DFT results

compound & space group & system & theory & frequency of the lowest Γ-point optical mode (negative values denote imaginary frequencies) [cm⁻¹] \\
\hline
WS2 & P63/mmc & +4.5% uniaxial strain along [1-100], other dimensions held & DFT (LDA) & 23.30 \\
TiNiAl$_2$ & #139 & +3% uniaxial strain along [001] & MACE-MPA-0 (machine-learned potential) & 144.3 \\
Ge5Si & Imm2 & -3% uniaxial strain along [100] & PET-MAD-S 1.6 (machine-learned potential) & 81.06 \\
Nb2CoInS2 & Pm & - & PET-OMat-S (machine-learned potential) & 88.62 \\
LiPbGe & P63/mmc & - & DFT (LDA) & 17.95 \\
Co$_2$PtNi & #47 & - & SevenNet-0 (machine-learned potential) & 98.68 \\
ordered Cd$_{0.25}$Zn$_{0.75}$S$_{0.25}$Se$_{0.75}$ & #160 & - & PET-OMAD-S (machine-learned potential) & 56.29 \\
sphalerite-type cadmium(II) telluride & - & -4.5% uniaxial strain along [111] & DFT-PBE & 132.8 \\
Sc3AlN4 & P-43m & - & DFT-r2SCAN & 228.6 \\
Lu$_2$CoIn$_3$ & #194 & - & MACE-MPA-0 (machine-learned potential) & -40.91 \\
YScLa$_2$O$_6$ & #14 & - & MACE-MPA-0 (machine-learned potential) & 81.60 \\
MoCrC2Se2 & P2/m & - & PET-OMat-S (machine-learned potential) & -351.7 \\